DFT results

Calculations on Na5HCl4(1 0 0) (I4/mmm, no. 139) (slab thickness = 3.9 Å) with WC yield a surface energy per unit area of 0.3 J m⁻².

With hybrid DFT (HSE06), we obtain for a (100) surface slab of intermetallic Sc2Au2Zn3 (~9 Å thick, indexed on the ordered crystal's axes, outermost Au replaced by Ag) a calculated VBM–CBM gap of 0.0 eV.